Computed values

According to HISS+SOC, BaSrW2O8 [I-4m2] has an electron effective mass of 1.01 m_0.
According to r²SCAN+rVV10, monoclinic CuSr2AsO [P21/m] has an electron effective mass of 0.74 m_0.
According to rev-vdW-DF2, rhombohedral Hf3S5Te [R3] has an electron effective mass of 0.53 m_0.
According to r2SCAN meta-GGA, rhombohedral Ga3InBP5 [R3m] has an electron effective mass of 0.20 m_0.